- GaSc4PSe2 in P2/m: r²SCAN elastic stiffness C44 68.3 GPa, elastic stiffness C55 63.9 GPa, elastic stiffness C66 49.3 GPa, elastic stiffness C15 -14.3 GPa, elastic stiffness C25 21.0 GPa, elastic stiffness C35 1.5 GPa
- RuInF6 in R-3: r²SCAN elastic stiffness C11 58.2 GPa, elastic stiffness C12 3.6 GPa, elastic stiffness C13 34.1 GPa, elastic stiffness C33 80.7 GPa, elastic stiffness C44 46.4 GPa, elastic stiffness C14 -22.6 GPa
- CeAgNa2Br6 in C2: r2SCAN+U shifted to the HSE06 gap principal index of refraction at λ = 589 nm with vibration direction 32° from c 1.73, refractive index at 589 nm in a direction 12° from the a axis 1.74, RI at 589 nm (along b) 1.75
- IrZnMg2O6 in R3: r²SCAN hull distance 38 meV per atom, atomization energy per atom 4.70 eV atom⁻¹, D_calc 6.36 g/cm³, formation enthalpy with spin-orbit coupling -1.798 eV atom⁻¹
- Pd9Nb2Sc in I4/mmm: r²SCAN imaginary part of the dielectric constant due to interband transitions at 3 eV 32, imaginary part of the dielectric constant due to interband transitions at 5 eV 7.6
- PuAg2O4 in P2/m: r²SCAN effective mass of holes at 20° to the bc-plane normal 1.1 m_0, m_h* along b 1.8 m_0, hole effective mass at 20° from the c axis 1.8 m_0
- BiInBa2O in P2_1/m: r2SCAN shifted to the HSE06 gap + spin-orbit coupling refractive index along the c axis at 589 nm 3.15, refractive index n at 589 nm for polarisation normal to (100) 3.18, RI at 589 nm (along b) 3.96
- SnMo5Ta6 in Immm: r²SCAN average interband contribution to Im(ε) in the 800–2500 nm range 47
- SnRh8La3 in R3m: r²SCAN imaginary part of the dielectric constant due to interband transitions at 3 eV 16, imaginary part of the dielectric constant due to interband transitions at 5 eV 10
- Tm2Ba3O5Cl2 in I4/mmm: r²SCAN Cl 3p orbital occupancy per atom 5.7, occupied Cl 3p band center relative to the valence band maximum -2.76 eV
- Tl3GaTh2Te6 in C2/m: r2SCAN+rVV10 occupied Te 5p band center relative to the valence band maximum -2.69 eV
- Ag4Sc3La in P4/mmm: r²SCAN mean net atomic charge of La from Bader analysis 1.31 e, mean net atomic charge of Sc from Bader analysis 1.50 e, mean net atomic charge of Ag from Bader analysis -1.45 e
- Na3FeB4O9 in P21/m: r2SCAN+U m_h* along b 3.4 m_0, effective mass of holes in the a direction 42 m_0
- Cs4RuO4 in C2/m: r2SCAN+rVV10 conduction-band effective mass 13.00 m_0
- TaAlPtO6 in P4_2nm: r²SCAN conduction-band effective mass 0.59 m_0
- AgLuSe2 in P-3m1: r2SCAN + spin-orbit coupling valence-band spin splitting 0.00 meV, k-linear spin-splitting coefficient of the valence band 0.00 eV Å, CB spin splitting 0.00 meV, conduction band spin splitting parameter α_c 0.00 eV Å
- Pd3Cu in I4/mmm: r²SCAN (remark: metallic, and in good metals electrons carry most of the heat) κ_e (Wiedemann–Franz, 300 K) 48 W/m-K, B/G ratio 3.49, speed of sound (longitudinal) 4.69 km/s, transverse sound velocity 2.13 km/s, v_m 2.40 km/s, θ_D 296 K, minimum lattice thermal conductivity 0.85 W/m-K
- C7H12O6 in P2_1: r2SCAN+rVV10 shifted to the HSE06 gap threshold energy for direct absorption of 1 per micrometer 5.90 eV, calculated optical absorption onset relative to E_g 0.12 eV, threshold energy for direct absorption of 10 per micrometer 7.68 eV, absorption coefficient at 589 nm from direct transitions 0.00 per μm, ideal PCE at 0.5 μm absorber thickness (direct transitions only) 0.0 %
- In3Zn3Y2 in Pmmm: r²SCAN In 5p orbital occupancy per atom 2.4, occupied In 5p band center relative to the Fermi level -2.61 eV
- Sr2Pd3In2 in C2/m: r²SCAN N_4d(E_F) of Sr in states/(eV·Sr atom) 0.49, N_4d(E_F) of Pd in states/(eV·Pd atom) 0.22, N_5s(E_F) of In in states/(eV·In atom) 0.076, N_5p(E_F) of In in states/(eV·In atom) 0.76
- manganese metasilicate in Pbcn: HSE calculated band-gap energy 4.18 eV
- Al5GaMn4 in C2/m: r²SCAN elastic stiffness C46 4.0 GPa
- Ga4PtBa in Cmcm: r²SCAN atomic volume 21.2 Å³ per atom
- SnBaSb2 in I4/mcm, Sn-119 Moessbauer spectrometry: r2SCAN+rVV10 Sn Mössbauer isomer shift with respect to CaSnO3 or SnO2 2.05 mm/s, Mössbauer quadrupole splitting of tin 0.04 mm/s, tin electric field gradient (V_zz) -0.52 ×10²¹ V/m², η_Q(Sn) 0.00